First-principles data

MACE-MPA-0 (machine-learned potential) gives the (010) surface of Ta2O5 (Pmmn) (13.1 Å film) (remark: doubtful) an E_surf of 0.69 J/m2.
DFT (PBE) gives CoPdSi2 (001) (P21) (9.3-Å-thick slab) an E_surf of 1.17 J/m2.
DFT (PBE) gives the (100) surface of SrFe2As2 (I4/mmm) (4.0 Å film) (remark: doubtful) an E_surf of 1.08 J/m2.
r2SCAN meta-GGA gives PtTe (10-10) (P63/mmc) (18.3-Å-thick slab) (remark: doubtful: it includes the strain energy of another functional's geometry) an E_surf of 0.36 J/m2.
DFT-LDA gives rutile molybdenum(IV) oxide (001) (P42/mnm) (7.9-Å-thick slab) (remark: doubtful: it includes the strain energy of another functional's geometry) an E_surf of 1.19 J/m2.
DFT (PBE) gives ordered Hf0.5Zr0.5S2 (100) (I-4m2) (7.6-Å-thick slab) an E_surf of 0.35 J/m2.
DFT (PBEsol) predicts that yttrium(III) nitride (001) (Fm-3m) (14.5-Å-thick slab) (remark: doubtful: it includes the strain energy of another functional's geometry) has an E_surf of 1.09 J/m2.
WC gives CoNiGeSi (100) (P21) (9.1-Å-thick slab) (remark: doubtful: it includes the strain energy of another functional's geometry) an E_surf of 1.14 J/m2.
r2SCAN meta-GGA gives molybdenum tetraboride (110) (Immm) (15.2-Å-thick slab) an E_surf of 2.05 J/m2.
RPBE predicts that FeRu3 (0001) (P63/mmc) (8.3-Å-thick slab) (remark: doubtful: it includes the strain energy of another functional's geometry) has an E_surf of 2.54 J/m2.
Measurements on Y2O3 (cubic, Ia-3) find a mean surface energy of 1.66 J/m² (surface enthalpy). DFT (PBEsol) predicts that yttrium sesquioxide (010) (Pccn) (6.1-Å-thick slab) has an E_surf of 1.03 J/m2.
PET-OMat-S (machine-learned potential) predicts that the (100) surface of PdNiGe2 (Pmn21) (3.6 Å film) has an E_surf of 0.92 J/m2.
SevenNet-0 (machine-learned potential) predicts that the (100) surface of TiCoNiSi2 (I-4m2) (5.4 Å film) has an E_surf of 1.94 J/m2.
PET-MAD-S 1.6 (machine-learned potential) gives the (11-20) surface of La2Au2SnAs (P-6m2) (7.0 Å film) an E_surf of 1.01 J/m2.
DFT (PBE) gives the (11-20) surface of BiAs (R3m) (12.6 Å film) (remark: doubtful: it includes the strain energy of another functional's geometry) an E_surf of 0.36 J/m2.
PET-OMat-S (machine-learned potential) predicts that the (0001) surface of Al2S3 (R-3c) (5.4 Å film) has an E_surf of 0.36 J/m2.
DFT (PBEsol) predicts that CoFe (11-20) (R-3m) (5.0-Å-thick slab) has an E_surf of 2.74 J/m2.
DFT (PBEsol) predicts that the (10-10) surface of L11 CoPt (R-3m) (6.2 Å film) has an E_surf of 2.28 J/m2.
DFT (PBE) gives zinc-blende gallium mononitride (110) (9.7-Å-thick slab) an E_surf of 1.71 J/m2.
MACE-MPA-0 (machine-learned potential) predicts that Zr4CoAu (100) (I422) (10.0-Å-thick slab) has an E_surf of 1.56 J/m2.
DFT (PBEsol) gives CoNiCu2 (100) (I-4m2) (7.1-Å-thick slab) an E_surf of 2.19 J/m2.
PET-OMat-S (machine-learned potential) predicts that ordered Ga0.2Al0.8As (100) (Imm2) (4.1-Å-thick slab) has an E_surf of 0.55 J/m2.
DFT (PBEsol) predicts that lithium metaniobate (001) (C2/c) (4.9-Å-thick slab) has an E_surf of 1.64 J/m2.
DFT (PBE) gives NbW2Mo2 (100) (C2/m) (19.6-Å-thick slab) an E_surf of 3.37 J/m2.
vdW-DF gives fluorite-type cobalt disilicide (111) (Fm-3m) (12.4-Å-thick slab) (remark: doubtful: it includes the strain energy of another functional's geometry) an E_surf of 1.38 J/m2.
CHGNet 0.3.0 (machine-learned potential) gives sodium lanthanum oxide (110) (I41/amd) (5.1-Å-thick slab) an E_surf of 0.97 J/m2.
PET-OMAD-S (machine-learned potential) gives SnPb2SeTe2 (10-10) (P-3m1) (15.4-Å-thick slab) an E_surf of 0.41 J/m2.
DFT (PBEsol) predicts that the (100) surface of Ca2MgPdZn (Imm2) (6.5 Å film) has an E_surf of 0.86 J/m2.
SevenNet-l3i5 (machine-learned potential) predicts that the (101) surface of RuNiSi4 (P4/mmm) (9.6 Å film) has an E_surf of 1.15 J/m2.
DFT (PBEsol) predicts that MoReS2Te2 (110) (Imm2) (15.1-Å-thick slab) has an E_surf of 0.58 J/m2.
MACE-MPA-0 (machine-learned potential) predicts that FeB-type hafnium monosilicide (100) (6.8-Å-thick slab) has an E_surf of 2.26 J/m2.
SevenNet-l3i5 (machine-learned potential) gives ordered Ta0.5Nb0.5 (110) (Pm-3m) (11.6-Å-thick slab) an E_surf of 1.91 J/m2.